Computed values

[r²SCAN] K2Cu2US4 [C2/m]: electron effective mass along [010] = 5.3 m0
[r²SCAN with spin–orbit coupling] CrFeSb [F-43m]: orbital magnetic moment of chromium with spins along the a axis = -0.007 μ_B, orbital magnetic moment of iron with spins along the a axis = 0.065 μ_B
[r²SCAN+rVV10] La4Bi2AsN2 [C2/m]: average QTAIM atomic volume of La = 25.1 Å³, average QTAIM atomic volume of Bi = 52.1 Å³, average QTAIM atomic volume of As = 37.7 Å³, average QTAIM atomic volume of N = 16.9 Å³
[r²SCAN] MgAu3Zn3 [R-3]: spectral reflectance R(λ) at 450 nm = 68 %, spectral reflectance R(λ) at 550 nm = 69 %, spectral reflectance R(λ) at 633 nm = 70 %, spectral reflectance R(λ) at 650 nm = 69 %
[r²SCAN+U] Li4CuWO6 [C2]: average QTAIM charge of Li = 0.90 e, average QTAIM charge of Cu = 1.21 e, average QTAIM charge of W = 3.17 e, average QTAIM charge of O = -1.33 e
[HSE06] C7H11O15S2Sc3 [P-1]: computed bandgap energy = 4.71 eV
[r²SCAN] FrPbF3 [R3c]: ΔE_hull = 0.0 meV per atom, calculated density = 7.13 g/cm3, formation energy with SOC = -2.607 eV/atom
[r²SCAN] Ce2CoTiS5 [Cmc21]: net magnetic moment μ = 0.22 μB per atom
[r²SCAN] ScAu8Ga2 [C2/m]: ρλ product along the least favorable axis = 35.2 ×10⁻¹⁶ Ω m²
[r²SCAN] Ni15PdSb4 [P4/mmm]: volume per atom = 12.4 Å³ per atom
[r²SCAN] SrHfRh [P4/nmm]: absolute value of eQV_zz/h at the hafnium nucleus = 1373 MHz, highest nuclear quadrupole resonance frequency of hafnium = 294 MHz, principal EFG component Vzz at the Rh site = -5.51 ×10²¹ V/m², quadrupole asymmetry parameter for rhodium = 0.00
[r²SCAN] InTiNbO6 [P-31c]: 5s-projected electron count per In site in the occupied bands = 0.5, indium 5s band centre (filled states only, valence band top at zero) = -5.00 eV, 5p-projected electron count per In site in the occupied bands = 0.6, indium 5p band centre (filled states only, valence band top at zero) = -3.53 eV, 3d-projected electron count per Ti site in the occupied bands = 1.9, titanium 3d band centre (filled states only, valence band top at zero) = -2.97 eV
[r²SCAN] Fe2Si3 [P-3m1]: ε2^inter(0.5 eV) = 36, ε2^inter(0.75 eV) = 25, ε2^inter(1 eV) = 19, ε2^inter(1.25 eV) = 16, ε2^inter(1.5 eV) = 14, ε2^inter(2 eV) = 10
[r²SCAN] Y2CoSi3 [P6/mmm]: colour parameter L* = 72, a* = 1, colour coordinate b* = 0.00, C* value in CIELAB color space = 1
[r²SCAN shifted to the HSE06 gap] Cu2CdSiTeS3 [Cm]: computed offset of the absorption onset above the band gap = 0.21 eV, absorption threshold for vertical transitions at α = 10 μm⁻¹ = 3.13 eV, direct contribution to the absorption coefficient at 589 nm = 2.3 per μm, ideal PCE at 0.5 μm absorber thickness (direct transitions only) = 21.2 %
[r²SCAN] MnS2 [Pnnm]: colour parameter L* = 73, a* = -4, colour coordinate b* = -1, C* value in CIELAB color space = 4